rev-vdW-DF2 predicts that Y(EtCp)3 adsorbed on bare Cu(111) (coverage 0.67 per nm², intact) has a shortest adsorbate–surface C–Cu distance of 2.40 Å.